{"compound": "HfAuZnIn", "space_group": "F-43m", "method": "DFT-HSE06", "remark": "doubtful: it includes the strain energy of another functional's geometry", "ΔE_f [eV per atom]": -0.19}
{"compound": "Ti3SiC", "space_group": "Pm-3m", "method": "DFT-HSE06", "average volume per atom [Å³/atom]": 13.7}